{"formula": "Sc₆YN₇", "sg": "I4/mmm", "xc": "PET-OMAD-S (machine-learned potential)", "bulk modulus [GPa]": 194}
{"formula": "KYSSe", "sg": "R3m", "xc": "MACE-MPA-0 (machine-learned potential)", "bulk modulus [GPa]": 36}